DFT results

the reaction Rh(acac)(cod)* → Rh(cod)* + acac* on Rh(111) precovered with 3.8 NH per nm², 1.57 nm² cell, acac: acetylacetonate, cod: 1,5-cyclooctadiene / RPBE//rev-vdW-DF2 (remark: any barrier to entering the layer is left out; DFT didn't follow the whole path) / energy of the transition state relative to the gas-phase reactant: 1.74 eV